We ran rev-vdW-DF2 on r2SCAN+rVV10 geometries on one triplet O2 molecule in amorphous SiO2 structure of typical density obtained via bond-switching moves (lowest-energy interstitial site of one cell, centre 3.15 Å from the nearest pristine host atom, shortest nonbonded contact O···O 3.14 Å) (remark: not checked against measurements; the glass is a bond-switching model; the search can miss sites where the gas takes an electron or reacts) and found that its solution energy E_sol (gas-phase reference, negative = bound) is -0.26 eV. When one CH4 molecule in p-OSG (SiCOH) with 2 CH3 per 3 Si (cell composition Si27C18O45H54) (at one cell's lowest site, centred 2.9 Å from the nearest atom of the undisturbed glass, closest contacts H to H 2.53 Å and H to H 2.56 Å) is calculated with rev-vdW-DF2 on r2SCAN+rVV10 geometries (remark: not checked against measurements; the glass is a bond-switching model), the solution energy E_sol (gas-phase reference, negative = bound) is -0.28 eV. When Cl_i in Si2Ti [#70] (lowest-energy site, Cl kicks out Si and occupies its site, Cl coordinated by 5 Ti and 10 Si, host Si displaced off-lattice, Cl referenced to gas-phase Cl2) is calculated with r2SCAN+rVV10 on rescaled r2SCAN geometries (remark: not checked against measurements), the solution energy without ZPE correction is 3.27 eV and the solution energy E_sol with r²SCAN ZPE is 3.29 eV.